DFT results

Calculations on the [Mn(HO2)2(H2O)4]⁺(aq)/[Mn(HO2)2(H2O)4](aq) half-cell (ligand, in any protonation state: peroxide) with ωB97M-V/C-PCM//B3LYP-D4 with no outer waters and a literature proton hydration energy (remark: the same calculation in ωB97M-V/SMD missed its lab check) yield a standard reduction potential E° versus the standard hydrogen electrode of 0.60 V.
Calculations on the aqueous half-reaction [RuO4] + e⁻ ⇌ [RuO4]⁻ with ωB97M-V/SMD//B3LYP-D4 with no outer waters and a literature proton hydration energy (remark: this method missed its lab check; the method's mean absolute error on like measurements is 0.49 V) yield a standard reduction potential E° versus the standard hydrogen electrode of 1.47 V.